DFT results

r2SCAN+rVV10 gives a polar Pca2_1 HfO₂(111) slab between the (0001) faces of two ruthenium electrodes shorted together (6 cation planes thick, hcp Ru strained to fit the film, abrupt single-domain model, polarization counted from cubic fluorite, polarized from bottom to top, with one O vacancy just above cation plane 5 from the bottom (by its place in the cubic fluorite), on a site that is fourfold in the bulk, one per 45 Å², neutral cell) (remark: not checked against measurements) a distance between the vacant site and its nearest O neighbour in the relaxed structure of 2.20 Å and a distance between the vacant site and its nearest Hf neighbour in the relaxed structure of 2.28 Å.